Calculated properties

r2SCAN+U shifted to the HSE06 gap predicts that Al2 Cr1 O5 [C2/c] has a long-wavelength refractive index of 2.19, a high-frequency dielectric constant ε∞ of 4.80, a real refractive index (589 nm) of 2.48, a birefringence Δn at long wavelengths of 0.226, an optical birefringence at 589 nm of 0.398 and a photon energy hν at the 1 per micron onset of direct absorption of 2.22 eV.

r2SCAN meta-GGA predicts that Ga4 Nb3 Ti1 [Pmn2_1] has a plasma energy ħω_p of 2.79 eV, a √⟨v_F²⟩ of 3.49 ×10⁵ m/s, a resistivity–mean free path product (ρλ) of 23.3 ×10⁻¹⁶ Ω m², a lowest free-carrier plasma energy of 2.73 eV, a largest intraband plasma frequency of 2.88 eV and a product of resistivity and electron mean free path along the most favourable axis of 21.2 ×10⁻¹⁶ Ω m².

HSE06 hybrid DFT predicts that Al1 K1 S4 Sn1 [I-4] has a calculated Eg of 4.03 eV.

r2SCAN meta-GGA predicts that YZnAl [P-6m2] has a density of states at the Fermi level of 0.61 per eV per atom.

r2SCAN+rVV10 gives In2Se [Cmcm] a 5s-projected electron count per In site in the occupied bands of 1.3, an occupied In 5s band center relative to the Fermi level of -4.80 eV, a 5p-projected electron count per In site in the occupied bands of 1.6, a 4p-projected electron count per Se site in the occupied bands of 4.5 and an occupied Se 4p band center relative to the Fermi level of -3.47 eV.

r2SCAN meta-GGA gives Zr3MnPd12 [P4/mmm] a mean Zr Bader volume of 12.4 Å³, a mean Mn Bader volume of 11.4 Å³ and a mean Pd Bader volume of 16.9 Å³.

r2SCAN meta-GGA predicts that Cr2RhN [R3m] has a resistivity–mean free path product along the worst axis of 33.5 ×10⁻¹⁶ Ω m².

r2SCAN meta-GGA gives ZnTaNbO6 [P21212] an atomic volume of 11.4 Å³/atom.

r2SCAN meta-GGA predicts that Ac1 O6 Pd1 Pt1 [P-31c] has a 4d-projected local density of states at the Fermi level per eV per palladium atom of 0.37, a 5d-projected local density of states at the Fermi level per eV per platinum atom of 1.44, a 6d-projected local density of states at the Fermi level per eV per actinium atom of 0.071, a 5f-projected local density of states at the Fermi level per eV per actinium atom of 0.056 and a 2p-projected local density of states at the Fermi level per eV per oxygen atom of 0.49.

r2SCAN meta-GGA gives MgPdSi [P21/c] a mean Bader effective charge QB of Mg of 1.62 e, a mean Bader effective charge QB of Pd of -1.39 e and a mean Bader effective charge QB of Si of -0.23 e.

r2SCAN meta-GGA predicts that Hf1 Ni2 Ti2 [P4/mbm] has an unscreened plasma energy of the conduction electrons of 2.62 eV, an unscreened plasma energy (minimum over polarisation directions) of 2.22 eV, a first (lowest) plasmon energy of 15.38 eV, a localised surface plasmon Q factor (−ε1/ε2) for 633 nm light of 0.17, an αs (opaque sample) of 38 % and a fraction of daylight transmitted by a 10-nm-thick film of 23 %.

r2SCAN+rVV10 gives Rb2Mg2S3 [C2/m] a size of the Mg NMR quadrupolar coupling CQ of 4.54 MHz and a frequency of the uppermost Mg NQR line of 1.22 MHz.

r2SCAN meta-GGA gives Al1 Ni5 [Cmmm] a shortest Ni–Ni distance of 2.45 Å and a shortest Ni–Al distance of 2.49 Å.

r2SCAN meta-GGA predicts that Mg2 P2 Ru5 Si1 [P4/mbm] has a plasma energy ħω_p of 3.52 eV, a √⟨v_F²⟩ of 3.81 ×10⁵ m/s, a resistivity–mean free path product (ρλ) of 18.2 ×10⁻¹⁶ Ω m², a lowest free-carrier plasma energy of 2.78 eV, a largest intraband plasma frequency of 4.66 eV and a product of resistivity and electron mean free path along the most favourable axis of 10.6 ×10⁻¹⁶ Ω m².

r2SCAN meta-GGA predicts that Zn3 Zr1 [P6_3/mmc] has an energy width ΔE of the hyperbolic window of 0.00 eV and a ⟨ε2^inter⟩ (800–2500 nm) of 31.

r2SCAN meta-GGA predicts that ErAlGe [Cmcm] has a size of the Ge NMR quadrupolar coupling CQ of 28.6 MHz and a frequency of the uppermost Ge NQR line of 4.71 MHz.